Computed values

At the r²SCAN level, Cu4Ge (P4/nbm) (remark: doubtful) shows a density of states within about 0.2 eV of the Fermi level of 0.243 states/eV per atom. At the DFT-LDA level, LiNbCoAl (#216) (under uniaxial strain of -2.4% in the [110] direction) shows a computed smallest direct gap of 0.747 eV. According to r²SCAN, W4Mn3 (R-3m) (on the lattice of W4Mo3) has a mean distance to the nearest neighbour of 2.695 Å and a mean distance from the Mn site to its 8 nearest neighbours of 2.744 Å. According to r²SCAN, ordered InZrSe1.5S1.5 (#6) ((001) in-plane biaxial strain of +3%, no out-of-plane cell relaxation) has a density of states within about 0.2 eV of the Fermi level of 0.669 states/eV per atom, an energy relative to the unstrained cell of 8.072 meV/atom and a mean in-plane stress, positive in tension of 1.059 GPa. At the MS0 level, CoPtPdNi5 (#123) shows a net moment of 0.8 μB/atom. At the r²SCAN level, Y2Si2O7 (#227) shows an energy of formation of -3.4 eV/atom. According to PBEsol+DMFT, FeRh4In5 (#123) (constrained to the FeCo4In5 lattice) has a largest lasting moment of a d shell in the paramagnet of 0.987 μB, a largest instantaneous moment of a d shell of 1.911 μB and a mass enhancement of the quasiparticles of 1.741. According to TM, AgAu2CuIn2 (P3m1) has a density of states within about 0.2 eV of the Fermi level of 0.254 states/eV per atom. At the MACE-MPA-0+D3(BJ) (machine-learned potential) level, LuScGe2O7 (#5) shows a volume of 13 Å³/atom. At the HSE level, FeSbO4 (#109) ((001) in-plane biaxial strain of -2.4%) (remark: doubtful: the result may have an error that comes from the set-up or the analysis) shows a largest spin moment on one atom of 4.134 μB. According to LAK, ZnSiO3 ilmenite (+3.6% [0001] uniaxial strain, lateral dimensions fixed) has a computed smallest direct gap of 4.586 eV. According to N12, PbGeSeO6 (#149) (under uniaxial strain of +1.5% in the [0001] direction) has a volume of 13 Å³/atom. According to GGA-PBEsol, ordered Ge0.5Si0.5O2 (#8) (ordered Cm structure with 75% unlike-atom pairs) has a volume of 19 Å³/atom. At the PET-OMat-S (machine-learned potential) level, Pb8Te3SeH8 (C2/m) shows an energy of formation of 0.1 eV/atom. According to PBE+U, K2LiNiF6 (#225) has a net moment of 0.0 μB/atom. At the GGA-PBEsol level, Ni7Cu2 (#162) (4 GPa) shows a change in volume of -1.765 %.